{"compound": "ordered Ga0.875Al0.125As", "space_group": "F-43m", "system": "interstitial molybdenum atom, alloy with ordered site occupancies", "method": "G0W0@r2SCAN + r2SCAN relaxation energies", "remark": "a lower state may be missing; spin-orbit coupling matters here, and is left out; less sure for a partly filled d or f shell; not converged with the cell's size; not checked against measurements", "transition level above valence band (+1/0) [eV]": 0.82}
{"compound": "β-Si3N4(0001) with surface densities of 6.0 nm⁻² for NH2 and 6.0 nm⁻² for NH", "system": "one impact of a neutral 50 eV Ar atom, incident along the normal, aimed at a point 0.1 Å from the highest Si atom, on a line that passes 0.52 Å from H 0.9 Å above the top and 0.98 Å from N at the top, slab at 0 K", "method": "r2SCAN molecular dynamics", "remark": "one trajectory, not a mean", "greatest depth of the Ar (below the host's highest atom, negative above it) [Å]": 0.41, "closest approach of the projectile to any H atom [Å]": 1.27, "closest approach of the projectile to any N atom [Å]": 1.79, "closest approach of the projectile to any Si atom [Å]": 1.58, "greatest recoil energy of any of the slab's Si atoms [eV]": 6.38, "greatest recoil energy of any of the slab's N atoms [eV]": 10.00}